First-principles data

| crystal | space group | theory | result |
|---|---|---|---|
| Cl2 F4 Ga1 Tl1 | C2/m | PBEsol | mean electron mass 0.64 electron masses |
| S3 Se1 | P1 | rVV10 | volume 25.8 Å³ per atom |